Computed values

compound, system, theory, remark, result
WSe2 6-layer with stacking sequence AbA/BcB/AbA/CaC/BcB/CaC, "sites lettered from the bottom, anions in capitals", optB86b-vdW, not checked against measurements; sensitive to the choice of valence shells, out-of-plane distance between the interfacial atomic planes of layers 1 and 2 from the bottom 3.195 Å; out-of-plane distance between the interfacial atomic planes of layers 2 and 3 from the bottom 3.196 Å; out-of-plane distance between the interfacial atomic planes of layers 3 and 4 from the bottom 3.197 Å; out-of-plane distance between the interfacial atomic planes of layers 4 and 5 from the bottom 3.197 Å; out-of-plane distance between the interfacial atomic planes of layers 5 and 6 from the bottom 3.196 Å
5-layer MoSe2 in AbA CaC BcB CaC AbA stacking, "sites lettered from the bottom, anions in capitals", LDA, not checked against measurements, out-of-plane distance between the interfacial atomic planes of layers 1 and 2 from the bottom 3.040 Å; out-of-plane distance between the interfacial atomic planes of layers 2 and 3 from the bottom 3.049 Å; out-of-plane distance between the interfacial atomic planes of layers 3 and 4 from the bottom 3.049 Å; out-of-plane distance between the interfacial atomic planes of layers 4 and 5 from the bottom 3.040 Å
few-layer WS2 (N = 6) with AbA BcB CaC BcB CaC AbA stacking, "sites lettered from the bottom, anions in capitals", optB86b-vdW, not checked against measurements, out-of-plane distance between the interfacial atomic planes of layers 1 and 2 from the bottom 3.067 Å; out-of-plane distance between the interfacial atomic planes of layers 2 and 3 from the bottom 3.065 Å; out-of-plane distance between the interfacial atomic planes of layers 3 and 4 from the bottom 3.065 Å; out-of-plane distance between the interfacial atomic planes of layers 4 and 5 from the bottom 3.066 Å; out-of-plane distance between the interfacial atomic planes of layers 5 and 6 from the bottom 3.067 Å